DFT (PBEsol) run on Ta substituting for Cu at the Σ5 (310)[001] symmetric tilt grain boundary in θ-CuAl2, with 1.1 solute atoms per square nanometre (remark: not checked against measurements; may include another fault beside the boundary; a lower, rearranged form isn't counted) finished: lowest segregation energy relative to the same kind of site in bulk CuAl2 (negative if bound) = -0.39 eV